Calculations on Zr2Ti2As4Te3Se (space group C2) with N12 (remark: doubtful: it includes the strain energy of another functional's geometry) yield a ΔE_mix vs. Imm2 ZrTiAs2Te2 and Imm2 ZrTiAs2Se2 of 15.61 meV per atom.